{"compound": "h-boron nitride", "system": "point defect Znᵢ", "method": "r2SCAN+rVV10", "distance from the Zn atom to its nearest neighbour, B (charge -1) [Å]": 2.07}
{"compound": "boron carbide", "space_group": "Cm", "system": "point defect Znᵢ", "method": "hybrid DFT (HSE06)", "distance from the Zn atom to its nearest neighbour, B (charge +2) [Å]": 2.00, "distance from the Zn atom to its nearest neighbour, B (charge 0) [Å]": 1.94, "distance from the Zn atom to its nearest neighbour, B (charge -2) [Å]": 1.95}